Computed values

With transition-state theory on r2SCAN+rVV10, we obtain for Mo(CO)6 adsorbed on OCH$_{3}$-terminated α-cristobalite SiO$_{2}$(101) (4.9 OCH$_{3}$/nm²) (1.63 nm² surface unit cell) (remark: not checked against measurements; a lower, reacted state exists) a 150 °C rate constant for desorption as the intact molecule, as log10(k/s⁻¹) of 12.1. Calculations on the reaction Ru(tmm)(CO)3 → Ru(tmm)(CO)2* + CO* (Ru(tmm)(CO)3 = tricarbonyl(trimethylenemethane)ruthenium) at a full inhibitor layer of imidazole (bound by imidazole → C3H3N2* + ½ H2; 4.4 per nm²) on bare Ru(0001) slab (1.57 nm² surface unit cell) with r2SCAN+rVV10 (remark: a spectator ligand has slipped on or left its metal; the inhibitors move aside, over an unknown barrier) yield a Bader partial charge on the reacting C atom in the transition-state structure of 0.64 e. With optB88-vdW//r2SCAN+rVV10, we obtain for trimethoxy(propyl)silane adsorbed on bare cubic TaN(100), distorted (1.54 nm² surface unit cell) (remark: not checked against measurements; a structure isn't fully relaxed; its electronic state is in doubt; the ideal slab's distortion is peculiar to this cell) a molecular adsorption energy (negative if bound) of -3.03 eV. Calculations on the initial uptake of MoCl5 with no inhibitor on bare Mo(110) versus α-cristobalite SiO2(101) with 4.9 OCH3 per nm² (precursor partial pressure 10 Pa) with transition-state theory on rev-vdW-DF2//r2SCAN+rVV10 (no better than guessing on published processes) (remark: this method missed its lab check on sticking probabilities; first steps on ideal surfaces, not a film's selectivity; the limits are for a further step that takes 1 s or no time; this approach missed its lab check on selectivity; uptake on Mo(110) may be too high; uptake on methoxylated cristobalite may be too low) yield a lower limit of log10 of the uptake rate on Mo(110) over that on methoxylated cristobalite (250 °C) of 12.7, a lower limit of log10 of the uptake rate on Mo(110) over that on methoxylated cristobalite (400 °C) of 11.2, a lower limit of log10 of the uptake rate on Mo(110) over that on methoxylated cristobalite (550 °C) of 10.2, a upper limit of log10 of the uptake rate on Mo(110) over that on methoxylated cristobalite (250 °C) of 31.8, a upper limit of log10 of the uptake rate on Mo(110) over that on methoxylated cristobalite (400 °C) of 29.0 and a upper limit of log10 of the uptake rate on Mo(110) over that on methoxylated cristobalite (550 °C) of 27.2. With r2SCAN+rVV10, we obtain for an inhibitor layer of aniline (bound by aniline → C6H6N* + H*) on clean CoSi$_{2}$(111) surface with Si-Co-Si trilayer termination (lateral cell area 1.10 nm², 0.9 molecules per square nanometre) a surface work function of 4.44 eV. With transition-state theory on HSE06-D3(BJ)//r2SCAN+rVV10, we obtain for the reaction Hf(NEtMe)4 → HfC12H32N4(H)* (in which the surface's O-H bond parts, with what it took from the surface in brackets; Hf(NEtMe)4 = tetrakis(ethylmethylamido)hafnium) at a full inhibitor layer of aniline (bound by aniline + OH* → C6H6N* + H2O; 4.2 per nm²) on amorphous HfO2 with 6.7 OH per nm² (1.19 nm² cell, gas at 10 Pa) (remark: not checked against measurements; a product has no bond to the surface, and might desorb; a surface atom is drawn up, over an unknown barrier; an unconfirmed saddle; crowded by its periodic images; one patch of a glass that a learned potential made; the product can fall back, so it assumes a further step that takes 1 s; with estimated vibrations) a log10 of net reaction events per site per second at 150 °C, disregarding competing reactions of -30.9, a log10 of net reaction events per site per second at 250 °C, disregarding competing reactions of -28.5 and a log10 of net reaction events per site per second at 350 °C, disregarding competing reactions of -26.9. Calculations on the reaction O-H* + Ru(tmm)(CO)3 → O-Ru(CO)3(tmm·H)* (Ru(tmm)(CO)3 = tricarbonyl(trimethylenemethane)ruthenium) at a full inhibitor layer of bis(dimethylamino)dimethylsilane (bound by SiMe2(NMe2)2 + H* → SiC4H12N* + C2H7N; 2.0 per nm²) on amorphous MoO3 with 4.1 OH per nm² (a model of molybdenum's native oxide) (1.46 nm² cell, gas at 10 Pa) with transition-state theory on HSE06-D3(BJ)//r2SCAN+rVV10 (remark: not checked against measurements; a structure isn't fully relaxed; from a constrained structure, not a true saddle; one patch of a glass that a learned potential made; the product can fall back, so it assumes a further step that takes 1 s; with estimated vibrations) yield a log10 of net reaction events per site per second at 150 °C, disregarding competing reactions of -16.2, a log10 of net reaction events per site per second at 250 °C, disregarding competing reactions of -15.6 and a log10 of net reaction events per site per second at 350 °C, disregarding competing reactions of -15.3. Calculations on tetrakis(dimethylamido)molybdenum adsorbed on a-WO$_{3}$ surface (4.1 OH nm⁻²) representing the native oxide of tungsten (supercell area 1.46 nm², p$_{gas}$ = 10 Pa) with transition-state theory on optB88-vdW//r2SCAN+rVV10 (remark: not checked against measurements; one patch of a glass that a learned potential made) yield a log10 of the equilibrium site occupancy (fraction of sites) by the intact molecule at 250 °C, neglecting reactions of 0.0. With optB88-vdW//r2SCAN+rVV10, we obtain for the reaction N-H* + HfCp(NMe2)3 → N-Hf(C5H5)(NMe2)2* + HNMe2 (HfCp(NMe2)3 = (cyclopentadienyl)tris(dimethylamido)hafnium) on a-Si$_{3}$N$_{4}$ surface bearing 4.3 NH$_{2}$ groups and 4.3 NH groups per nm² (1.16 nm² surface unit cell) (remark: not checked against measurements; its edge-sharing tetrahedra may be unusually reactive; one patch of a glass that a learned potential made; the slab has a lower form) a ΔE$_{rxn}$ (separated reactants → adsorbed products) of -1.11 eV, an overall energy change of reaction from isolated reactants to isolated products of -0.96 eV and a by-product desorption energy of 0.15 eV. With r2SCAN+rVV10, we obtain for the reaction [C4H7O2]* + Mo(CO)6 → [C4H7O2]Mo(CO)5* + CO at a full inhibitor layer of butanoic acid (bound by nPrCOOH → C4H7O2* + ½ H2; 5.6 per nm²), less one molecule per cell, on pristine (100) surface of TiN (1.78 nm² surface unit cell) (remark: not checked against measurements; other bonds change too) a ΔE$_{rxn}$ (separated reactants → adsorbed products) of 0.89 eV. With r2SCAN+rVV10, we obtain for the reaction O-H* + HfCl4 → O-HfCl3* + HCl at a full inhibitor layer of (dimethylamino)trimethylsilane (bound by SiMe3(NMe2) + H* → SiC3H9* + C2H7N; 3.3 per nm²), less one molecule per cell, on Si$_{0.5}$Ge$_{0.5}$(100) with OH on each dimer's Si and H on its Ge, on alternate sides of the row (1.22 nm² surface unit cell) (remark: not checked against measurements; one random arrangement of the alloy) a TS energy relative to separated reactants of -0.28 eV, a reaction barrier from the adsorbed state of 0.83 eV, a change in transition-state energy on inhibition, inhibited minus uninhibited, most favourable site on each surface of 0.20 eV, a ΔE$_{rxn}$ (separated reactants → adsorbed products) of -0.41 eV and an overall energy change of reaction from isolated reactants to isolated products of -0.16 eV. With transition-state theory on r2SCAN+rVV10, we obtain for tetrakis(dimethylamido)hafnium adsorbed on a full inhibitor layer of (dimethylamino)trimethylsilane (bound by SiMe3(NMe2) → SiC3H9* + C2H6N*; 1.1 per nm²), less one molecule per cell, on (2×1)-O/Mo(110) with 1/2 ML of O at 3-fold sites (supercell area 1.82 nm², p$_{gas}$ = 10 Pa) (remark: not checked against measurements; with estimated vibrations) a log10 of the equilibrium site occupancy (fraction of sites) by the intact molecule at 250 °C, neglecting reactions of 0.0. With transition-state theory on r2SCAN+rVV10, we obtain for the reaction C2F3O2* → C2F3O* + O* at a full inhibitor layer of CF3COOH (bound by CF3COOH → C2O2F3* + ½ H2; 6.1 per nm²) on bare Cu(111) slab (1.48 nm² surface unit cell) (remark: this method missed its lab check on layers' densities and losses; faster ways of decomposing weren't searched; other bonds change too; the product can fall back, so it assumes a further step that takes 1 s; the products may lie far above their lowest places; with estimated vibrations) a log10 of net reaction events per site per second at 150 °C, disregarding competing reactions of -21.5, a log10 of net reaction events per site per second at 250 °C, disregarding competing reactions of -17.5, a log10 of net reaction events per site per second at 350 °C, disregarding competing reactions of -14.7 and a log10 of net reaction events per site per second at 450 °C, disregarding competing reactions of -12.7. Calculations on the initial uptake of (cyclopentadienyl)tris(dimethylamido)hafnium with no inhibitor on bare Cu(111) versus hydroxylated monoclinic HfO2(-111), with 2.3 terminal OH and 2.3 bridging OH per nm² (precursor partial pressure 10 Pa) with transition-state theory on optB88-vdW//r2SCAN+rVV10 (no better than guessing on published processes) (remark: r2SCAN+rVV10 missed its lab check on sticking probabilities; first steps on ideal surfaces, not a film's selectivity; this approach missed its lab check on selectivity; uptake on Cu(111) may be too high) yield a log10 of the uptake rate on Cu(111) over that on crystalline HfO2 (150 °C) of -0.1, a log10 of the uptake rate on Cu(111) over that on crystalline HfO2 (250 °C) of -0.8 and a log10 of the uptake rate on Cu(111) over that on crystalline HfO2 (350 °C) of -1.6. With rev-vdW-DF2//r2SCAN+rVV10, we obtain for dimethylbis(methylcyclopentadienyl)hafnium adsorbed on a full inhibitor layer of (dimethylamino)trimethylsilane (bound by SiMe3(NMe2) → SiC5H14N* + ½ H2; 2.0 per nm²), less one molecule per cell, on bare W(110) slab (1.48 nm² surface unit cell) (remark: not checked against measurements) a molecular adsorption energy (negative if bound) of -1.50 eV. Calculations on the reaction Ru(cymene)(chd·H)* + H2 → RuH(cymene)(chd·H)* + H* (with that H on an atom that held the fragment) on hydroxylated monoclinic ZrO2(-111), with 4.5 bridging OH per nm², carrying the product of O-H* + Ru(cymene)(chd) → O-Ru(cymene)(chd·H)* (1.33 nm² cell, gas at 10 Pa) with transition-state theory on HSE06-D3(BJ)//r2SCAN+rVV10 (remark: not checked against measurements; a lower path may exist; the product can fall back, so it assumes a further step that takes 1 s; with estimated vibrations) yield a log10 of net reaction events per site per second at 150 °C, disregarding competing reactions of -7.7, a log10 of net reaction events per site per second at 250 °C, disregarding competing reactions of -8.3, a log10 of net reaction events per site per second at 350 °C, disregarding competing reactions of -8.7 and a log10 of net reaction events per site per second at 450 °C, disregarding competing reactions of -9.0. With r2SCAN+rVV10, we obtain for TiCl4 adsorbed on a full inhibitor layer of acetylacetone (enol) (bound by Hacac + OH* → C5H7O2* + H2O; 2.0 per nm²) on amorphous TiO$_{2}$ with 4.1 OH/nm² (1.46 nm² surface unit cell) (remark: one patch of a glass that a learned potential made) a shortest adsorbate–surface Cl–H distance (Cl of the adsorbate, H of the surface) of 2.03 Å, a closest Ti···O contact, Ti of the molecule to O of an inhibitor of 2.28 Å, a shortest adsorbate–surface Ti–O distance (Ti of the adsorbate, O of the surface) of 2.04 Å, a precursor Ti height relative to the top of the undisturbed layer (highest heavy atom) of -2.0 Å and a net molecular charge in the adsorbed state (Bader partitioning) of -0.16 e. With transition-state theory on rev-vdW-DF2//r2SCAN+rVV10, we obtain for the reaction Mo(MeCp)(CO)2(NO) → Mo(MeCp)(CO)(NO)* + CO (Mo(MeCp)(CO)2(NO) = dicarbonyl(methylcyclopentadienyl)(nitrosyl)molybdenum) on amorphous Ta$_{2}$O$_{5}$ with 4.7 OH/nm² (supercell area 1.27 nm², p$_{gas}$ = 10 Pa) (remark: this method missed its lab check on sticking probabilities; one patch of a glass that a learned potential made; other bonds change too; the slab has a lower form; with estimated vibrations) a common logarithm of the forward reaction rate coefficient (per second, from the adsorbed state) at 250 °C of -1.9. Calculations on the reaction O-H* + Ru(cymene)(chd) → O-Ru(cymene)(chd·H)* (Ru(cymene)(chd) = (1,3-cyclohexadiene)(p-cymene)ruthenium) on OH-terminated wz-CoO(0001), 5.7 bridge-bonded OH per nm², a model for cobalt's native oxide (supercell area 1.40 nm², p$_{gas}$ = 10 Pa) with transition-state theory on HSE06-D3(BJ)//r2SCAN+rVV10 (remark: r2SCAN+rVV10 missed its lab check on sticking probabilities; a lower path may exist; the product can fall back, so it assumes a further step that takes 1 s) yield a log10 of net reaction events per site per second at 150 °C, disregarding competing reactions of -10.5, a log10 of net reaction events per site per second at 250 °C, disregarding competing reactions of -11.6, a log10 of net reaction events per site per second at 350 °C, disregarding competing reactions of -12.3 and a log10 of net reaction events per site per second at 450 °C, disregarding competing reactions of -12.8. Calculations on MoCl5 adsorbed on a full inhibitor layer of 3-hexyne (bound by hexyne → C6H9* + H*; 2.6 per nm²), less one molecule per cell, on clean C54-TiSi$_{2}$(001) (1.57 nm² surface unit cell) with optB88-vdW//r2SCAN+rVV10 (remark: not checked against measurements; the slab has a lower form) yield a molecular adsorption energy (negative if bound) of -5.81 eV. Calculations on the reaction O-H* + Hf(MeCp)2Me(OMe) → O-Hf(MeCp)2(OMe)* + CH4 (Hf(MeCp)2Me(OMe) = methoxo(methyl)bis(methylcyclopentadienyl)hafnium) on Si(100)-(2×1), with one OH and one H on each dimer, and every OH on the same side of the row (1.18 nm² cell) with r2SCAN+rVV10 yield a length of the new Hf-O bond in the product of 1.97 Å. Calculations on tetrakis(dimethylamido)hafnium adsorbed on a full inhibitor layer of pyridine (bound by pyridine → pyridine*; 1.9 per nm²) on disordered RuO2 layer on Ru(0001), with 3.8 OH per nm² (a model of ruthenium's native oxide) (1.57 nm² cell, gas at 10 Pa) with transition-state theory on r2SCAN+rVV10 (remark: not checked against measurements; one patch of a glass that a learned potential made; the reference layer relaxed to a lower form; with estimated vibrations) yield a log10 of the equilibrium site occupancy (fraction of sites) by the intact molecule at 250 °C, neglecting reactions of -3.5.